PET-OMAD-S (machine-learned potential) run on TaPd₂Cu (I4/mmm), (100) surface, slab thickness = 5.8 Å finished: surface energy per unit area = 2.29 J m⁻²
MACE-MPA-0 (machine-learned potential) run on UFeAs₂ (P4/nmm), (100) surface, slab thickness = 5.9 Å finished: surface energy per unit area = 1.18 J m⁻²
r²SCAN run on ScCuOS (P4/nmm), (100) surface, slab thickness = 3.6 Å finished: surface energy per unit area = 0.70 J m⁻²
HSE06 run on Ti₂Fe (I4/mmm), (110) surface, slab thickness = 10.4 Å (remark: doubtful: it includes the strain energy of another functional's geometry) finished: surface energy per unit area = 2.32 J m⁻²
PET-OMat-S (machine-learned potential) run on Cd₂HgSe₂Te (Cm), (010) surface, slab thickness = 6.6 Å finished: surface energy per unit area = 0.21 J m⁻²
MACE-MPA-0 (machine-learned potential) run on Pt₂NiCuAl₆ (P3m1), (11-20) surface, slab thickness = 4.1 Å finished: surface energy per unit area = 1.27 J m⁻²
PBEsol run on Ni₃Al (Pmmn), (001) surface, slab thickness = 12.8 Å finished: surface energy per unit area = 2.18 J m⁻²
HSE06 run on FeCo₅ (P4/mmm), (110) surface, slab thickness = 5.2 Å (remark: doubtful: it includes the strain energy of another functional's geometry) finished: surface energy per unit area = 1.83 J m⁻²
PBEsol+U run on La₂Ni₂O₅ (P4₂/m), (110) surface, slab thickness = 9.3 Å (remark: doubtful: it includes the strain energy of another functional's geometry) finished: surface energy per unit area = 1.36 J m⁻²
r²SCAN+SOC run on Ca₂AuGe₂ (C2/m), (010) surface, slab thickness = 4.4 Å (remark: doubtful: it includes the strain energy of another functional's geometry) finished: surface energy per unit area = 1.02 J m⁻²
SevenNet-0 (machine-learned potential) run on SnF₃ (Fm-3m), (001) surface, slab thickness = 4.3 Å finished: surface energy per unit area = 0.25 J m⁻²
PET-OMat-S (machine-learned potential) run on Ta₄Rh₅ (I4/mmm), (100) surface, slab thickness = 16.8 Å finished: surface energy per unit area = 2.55 J m⁻²
vdW-DF-cx run on RuPt (P4/mmm), (110) surface, 11.4 Å film (remark: doubtful: it includes the strain energy of another functional's geometry) finished: surface energy per unit area = 3.00 J m⁻²
PBEsol run on BiMnSe₃ (P2₁/m), (100) surface, slab thickness = 12.0 Å finished: surface energy per unit area = 0.35 J m⁻²
r²SCAN+SOC run on Ag₅Cu₂ (I4/mmm), (110) surface, slab thickness = 10.0 Å (remark: doubtful: it includes the strain energy of another functional's geometry) finished: surface energy per unit area = 1.12 J m⁻²
PBEsol run on K₄AgCl₅ (I4), (110) surface, slab thickness = 13.5 Å finished: surface energy per unit area = 0.22 J m⁻²
PET-OMAD-S (machine-learned potential) run on Au8Ga2Sb (C2/m), (110) surface, 7.5 Å film (remark: doubtful: the cells may differ in a second way, such as a distortion that only some of them made, so their differences needn't come from the stated change) finished: surface energy per unit area = 0.75 J m⁻²
LDA (VWN) run on Sc₃Se (I-4), (110) surface, slab thickness = 7.8 Å (remark: doubtful: it includes the strain energy of another functional's geometry) finished: surface energy per unit area = 1.24 J m⁻²
PBEsol run on MgSn₂As₂ (R-3m), (11-20) surface, slab thickness = 4.0 Å finished: surface energy per unit area = 0.58 J m⁻²
HSE06 run on SnTaO₃ (C2), (100) surface, slab thickness = 10.3 Å (remark: doubtful: it includes the strain energy of another functional's geometry) finished: surface energy per unit area = 0.64 J m⁻²
optPBE-vdW run on Pb2O3 (R-3), (11-20) surface, 11.5 Å film (remark: doubtful: it includes the strain energy of another functional's geometry) finished: surface energy per unit area = 0.66 J m⁻²
HSE03 run on Ga₃Al₂N₂As₃ (R3m), (11-20) surface, slab thickness = 3.7 Å (remark: doubtful: it includes the strain energy of another functional's geometry) finished: surface energy per unit area = 0.07 J m⁻²
PBEsol run on MoRu₂Co (P-6m2), (11-20) surface, slab thickness = 5.4 Å finished: surface energy per unit area = 3.05 J m⁻²
HSE06 run on Al (R-3m), (10-10) surface, 10.7 Å film (remark: doubtful: it includes the strain energy of another functional's geometry) finished: surface energy per unit area = 0.99 J m⁻²; vs observed: Al (Fm-3m): mean surface energy 0.98 J/m²